First-principles data

Compound & Space group & Case & Method & E$_{vac}$ − E$_{CBM}$ [eV] \\
\hline
NaC (010) surface & Immm, No. 71 & thickness t = 13.5 Å & HLE17 & 2.07 \\
CaMgSb2 & - & (100) film, about 9 Å thick ({100} on the underlying tetragonal axes), with Zn for the outermost Mg & DFT-PBEsol & 4.04 \\